With r2SCAN+rVV10, we obtain for the band of the torsion of CH3 bonded to N (mixed with the rock of CH3 bonded to N; the higher in wavenumber of 2 such; 2 modes per cell) at the reacting site after the step N-H* + HfCp(NMe2)3 → N-Hf(C5H5)(NMe2)2* + HNMe2 on β-Si3N4(0001) surface terminated with 6.0 NH2 and 6.0 NH per nm² (simulation cell of 1.5 nm²) (remark: such values missed their lab check in r2SCAN+rVV10; the product may have lower forms; less sure, as it couples to atoms that were held) a harmonic vibrational frequency of the band's lowest mode of 353 cm^-1, a harmonic wavenumber of the highest mode in the band of 365 cm^-1, a harmonic IR band position for out-of-plane polarization of 355 cm^-1 and a ν̃_harm for in-plane polarised light of 364 cm^-1.